DFT results

crystal  space group  case  functional  remark  result
monoclinic hafnia  P2_1/c, no. 14  carbon interstitial (C_{i}), uncharged defects, mean over crystal directions  r²SCAN + T-matrix and Boltzmann transport  this method missed its lab check; the host's anharmonic force constants fit less well than usual; its structure depends on the supercell's size  threshold defect concentration (lowering the lattice thermal conductivity at 300 K by 10%) 7.3e+19 cm⁻³
wurtzite ZnO  P63mc  interstitial As, charge +3, no free-carrier scattering, averaged over directions  r²SCAN + T-matrix and Boltzmann transport  this method missed its lab check on dopants that give free carriers; the defect's scattering is probably a little low; its structure depends on the supercell's size  threshold defect concentration (lowering the lattice thermal conductivity at 300 K by 10%) 4.8e+18 cm⁻³; threshold defect concentration (lowering the lattice thermal conductivity at 300 K by 50%) 6.7e+19 cm⁻³